Computed values

triclinic Si2GeSn (#1), tin-site magnesium (next to 4 Si), 1/8 substitution / HSE06 / theoretical largest spacing between adjacent energy levels near the Fermi level 0.456 eV
tetragonal Au2RhSc (#119) / HSE12 / density of states within about 0.4 eV of the Fermi energy 0.301 states/eV per atom
Nb2Pd9Bi (P4/mmm), Ta substituting for Nb, 1 in 4 / WC / density of states within about 0.4 eV of the Fermi energy 0.696 states/eV per atom
tetragonal Sn2Pb3SeTe4(0 0 1) surface (#139), 15.8 Å thick layer / HSE06 / theoretical energy band gap 0.7 eV
monoclinic TlCs2As (#11) / HSE12s / theoretical energy band gap 0.3 eV
rhombohedral Al6C3N2 (#166), aluminum-site indium (next to 1 N), 16.7% In substitution / HISS / theoretical largest spacing between adjacent energy levels near the Fermi level 1.037 eV / theoretical ε(lowest unoccupied) − ε(highest occupied) 1.037 eV
tetragonal Rh14FeV (#123) / r2SCAN / density of states within about 0.4 eV of the Fermi energy 1.107 states/eV per atom / spin polarization ratio near the Fermi energy 1.71 % / largest local magnetic moment (spin contribution) 3.403 μB
BaHfAs2 (P63/mmc), neutral Hf vacancy, 32-atom cell / PBEsol / density of states within about 0.4 eV of the Fermi energy 0.362 states/eV per atom
orthorhombic Cd4BeTe5 (#44) / mBEEF / orientationally averaged effective hole mass (harmonic average) 0.268 m0
tetragonal GaInZn2Sr (#107), neutral vacant zinc site, 25-atom host supercell / r²SCAN+SOC / density of states within about 0.4 eV of the Fermi energy 0.386 states/eV per atom
LaRhAsF (P4/nmm), (101) surface, 3.6 Å film / HSE12s / theoretical energy band gap 0.3 eV
monoclinic PbInBa2P(0 1 0) surface (#11), 9.5 Å thick layer / BEEF-vdW / electron affinity (EA) 3.4 eV
orthorhombic MoW2Nb2Ta(0 1 0) surface (#38), 4.5 Å thick layer / r2SCAN / density of states within about 0.2 eV of the Fermi energy 1.173 states/eV per atom
monoclinic Sn3Rh4As (#6) / HSE06 / density of states within about 0.4 eV of the Fermi energy 0.309 states/eV per atom
tetragonal ScGe2TaO8 (#82), tantalum-site tungsten, 1/4 substitution / HSE06 / theoretical largest spacing between adjacent energy levels near the Fermi level 2.735 eV / theoretical ε(lowest unoccupied) − ε(highest occupied) 2.735 eV / total spin moment per cell 1 μB / largest local magnetic moment (spin contribution) 0.609 μB
paramontroseite VO2 (Pnma) / PBEsol+DMFT / maximum long-time d-shell magnetic moment in the paramagnetic phase 0.706 μB / largest instantaneous d-shell magnetic moment 1.587 μB
Bi2Te3 (dibismuth tritelluride), two-dimensional structure / PBEsol / electron affinity (EA) 4.2 eV
tetragonal Cs3GeF7 (#127), cesium-site potassium (10-fold site), 16.7% K substitution / r2SCAN / theoretical largest spacing between adjacent energy levels near the Fermi level 5.567 eV / theoretical ε(lowest unoccupied) − ε(highest occupied) 5.567 eV
monoclinic SnCuAuAg(0 1 0) surface (#11), 9.0 Å thick layer / HSE06 / density of states within about 0.2 eV of the Fermi energy 0.265 states/eV per atom
tetragonal AlPd7Ge2 (#139) / r2SCAN / density of states within about 0.4 eV of the Fermi energy 0.290 states/eV per atom
Zr2Ge (P4/nmm), (001) surface, 7.7 Å film / BEEF-vdW / density of states within about 0.2 eV of the Fermi energy 1.397 states/eV per atom
monoclinic Cu6PdPt5 (#10), platinum-site silver (next to 8 Cu and 4 Pt), 1/10 substitution / PBEsol / substitution energy E_sub 0.3 eV
orthorhombic Ga4Pt3IrSr2 (#21), gallium-site tin (site 3 of 3), 1/12 substitution / PET-MAD-S 1.6 (machine-learned potential) / substitution energy E_sub 0.5 eV
ikunolite (Bi4S3), sulfur-site selenium (6-fold site), 1/12 substitution / HSE06+D3(BJ) (remark: doubtful: it includes the strain energy of another functional's geometry) / substitution energy E_sub 0.2 eV